PBEsol run on Au4CuGa(100) surface [Cmmm], 8.3-Å-thick slab (remark: doubtful) finished: work function = 4.91 eV
PBEsol run on CeAl(110) surface [Cmcm], 14.4-Å-thick slab finished: work function = 2.98 eV
rev-vdW-DF2 run on ZnInGa [C2/m], (001) surface, 11.9 Å film finished: work function = 4.14 eV
r2SCAN run on Eu5Pd2(001) surface [C2/c], 7.6-Å-thick slab finished: work function = 2.84 eV
HSE06 run on InTeS(110) surface [Cmcm], 11.3-Å-thick slab finished: work function = 4.97 eV
r2SCAN run on Nb2Mo3(100) surface [C2/m], 12.9-Å-thick slab finished: work function = 3.62 eV
HSE06 run on RuCuAl2(110) surface [Fm-3m], 4.2-Å-thick slab finished: work function = 4.47 eV
HSE06 run on RhPd2Cu5(100) surface [I4/mmm], 3.8-Å-thick slab finished: work function = 4.66 eV
BLYP run on paolovite (Pd2Sn), (010) surface plane, 4.3-Å-thick slab finished: work function = 4.23 eV
r2SCAN run on Hf2PbC MAX phase(11-20) surface, 5.0-Å-thick slab finished: work function = 3.49 eV
PBEsol run on LaPdGeP [P4/nmm], (100) surface, 12.5 Å film finished: work function = 3.92 eV
PBEsol run on Pd2PtGe2(010) surface [Cmc2_1], 13.6-Å-thick slab finished: work function = 4.64 eV
HSEsol run on Y5ZrSb6(010) surface [C2/m], 19.3-Å-thick slab finished: work function = 3.58 eV
PBEsol run on Mg5PdCu4(110) surface [P4/mmm], 8.8-Å-thick slab finished: work function = 3.85 eV
PBEsol run on Pd4AuIn(100) surface [C2/m], 8.4-Å-thick slab finished: work function = 4.76 eV
PBEsol run on Ag4Al3(11-20) surface [R-3m], 4.3-Å-thick slab finished: work function = 4.39 eV